DFT results

Task: estimate the DFT (r2SCAN) result for PtPdOs₂Zr₂Hf₂Sb₄ (R3m).
Answer: magnetization M 0.00 Bohr magnetons per atom

Q: What does DFT (r2SCAN) give for IrAc₄CSeI (P3m1)?
A: The magnetization M is 0.00 Bohr magnetons per atom.

Task: estimate the r²SCAN+rVV10 result for WV₃S₆ (P6₃22).
Answer: magnetization M 0.00 Bohr magnetons per atom

Q: What does hybrid DFT (HSE06) give for Be₃CdTe₄ (Pmn2₁)?
A: The magnetization M is 0.00 Bohr magnetons per atom.

Q: What does DFT (r2SCAN) give for Pd₂Na₄O (Pmma)?
A: The magnetization M is 0.00 Bohr magnetons per atom.

Task: estimate the HSE06+D3 result for Cd₂AsI (Pmma).
Answer: magnetization M 0.00 Bohr magnetons per atom

Q: What does DFT (r2SCAN) give for Al₄Be₁₆Rh₃Fe (P4̄3m)?
A: The magnetization M is 0.00 Bohr magnetons per atom.

Q: What does r²SCAN+rVV10 give for PdNa₂H₂ (I4/mmm)?
A: The magnetization M is 0.00 Bohr magnetons per atom.

Q: What does DFT (r2SCAN) give for Al₃Co₁₀B₈ (Immm)?
A: The magnetization M is 0.00 Bohr magnetons per atom.

Q: What does DFT (r2SCAN) give for WAl₂O₆ (P3̄1m)?
A: The magnetization M is 0.00 Bohr magnetons per atom.

Q: What does DFT (r2SCAN) give for La₄O₇Se₂ (P1̄)?
A: The magnetization M is 0.00 Bohr magnetons per atom.

Task: estimate the r²SCAN+U result for Mo₄La₅O₁₆ (P1).
Answer: magnetization M 0.12 Bohr magnetons per atom

Task: estimate the DFT-PBEsol result for Ni₂Mg₂H₃ (Cmmm).
Answer: magnetization M 0.00 Bohr magnetons per atom

Task: estimate the DFT (r2SCAN) result for Au₄HfLu (P4/mmm).
Answer: magnetization M 0.00 Bohr magnetons per atom

Q: What does DFT (r2SCAN) give for Ca2GeO4 (Cmce)?
A: The magnetization M is 0.00 Bohr magnetons per atom.

Task: estimate the r²SCAN+rVV10 result for ZnCu₂GeTe₄ (I4̄2m).
Answer: magnetization M 0.00 Bohr magnetons per atom

Q: What does DFT (r2SCAN) give for CaSc2Hf3Co4Bi4Te2 (P3m1)?
A: The magnetization M is 0.00 Bohr magnetons per atom.

Q: What does DFT (r2SCAN) give for NaGeB3 (Pa-3)?
A: The magnetization M is 0.00 Bohr magnetons per atom.

Q: What does DFT (r2SCAN) give for Zn₄AgCu₃ (I4/mmm)?
A: The magnetization M is 0.00 Bohr magnetons per atom.

Q: What does DFT (r2SCAN) give for CuAgB₂Se₄ (I4̄)?
A: The magnetization M is 0.00 Bohr magnetons per atom.

Q: What does DFT (r2SCAN) give for Cr3Si-type Nb₃Sb?
A: The magnetization M is 0.00 Bohr magnetons per atom.

Q: What does r²SCAN+U give for Ag2CuCo3O6 (P-3m1)?
A: The magnetization M is 0.00 Bohr magnetons per atom.

Q: What does r²SCAN+rVV10 give for InTlO₂ (R3̄m)?
A: The magnetization M is 0.00 Bohr magnetons per atom.

Task: estimate the r²SCAN+rVV10 result for In3Se2S2 (R-3m).
Answer: magnetization M 0.00 Bohr magnetons per atom

Q: What does hybrid DFT (HSE06) give for GaIn₄P₅ (I4̄)?
A: The magnetization M is 0.00 Bohr magnetons per atom.

Q: What does r²SCAN+rVV10 give for InSbS₃ (R3̄m)?
A: The magnetization M is 0.00 Bohr magnetons per atom.

Q: What does DFT (r2SCAN) give for Pd₈H₇ (Fm3̄m)?
A: The magnetization M is 0.00 Bohr magnetons per atom.

Q: What does r²SCAN+U give for RhCuO₂ (P6₃/mmc)?
A: The magnetization M is 0.00 Bohr magnetons per atom.

Q: What does DFT (r2SCAN) give for orthorhombic MgB₁₂C₂?
A: The magnetization M is 0.00 Bohr magnetons per atom.

Task: estimate the DFT (r2SCAN) result for Al₄Ge₃O₁₂ (C2/m).
Answer: magnetization M 0.00 Bohr magnetons per atom

Task: estimate the r²SCAN+rVV10 result for AlGeTe (R3̄m).
Answer: magnetization M 0.00 Bohr magnetons per atom

Q: What does DFT (r2SCAN) give for Lu₃BN (R3̄m)?
A: The magnetization M is 0.00 Bohr magnetons per atom.